At the rev-vdW-DF2 level, the reaction Ru(CH3)Cp(CO)2* → Ru(cyclo[CCHCHCHCH])(CH3)(CO)2* + H* on Ru(0001) precovered with 1.9 (Cp) per nm² (supercell area of 1.59 nm²) shows a C-H separation at the saddle point for the dissociating bond of 1.48 Å, a magnitude of the TS imaginary frequency with the slab atoms held fixed of 837 1/cm, a net Bader charge of the adsorbate at the transition state of -1.33 e and a zero-point energy contribution to the forward activation barrier of -0.16 eV.
According to rev-vdW-DF2, the reaction Ir(EtCp)(chd)* → Ir(cyclo[C(CHCH3)CHCHCHCH])(chd)* + H* on Ir(211) precovered with 1.6 (EtCp) per nm² (1.82 nm² cell, chd: 1,3-cyclohexadiene) has a C-H separation at the saddle point for the dissociating bond of 1.56 Å, a magnitude of the TS imaginary frequency with the slab atoms held fixed of 885 1/cm, a net Bader charge of the adsorbate at the transition state of -0.47 e and a zero-point energy contribution to the forward activation barrier of -0.14 eV.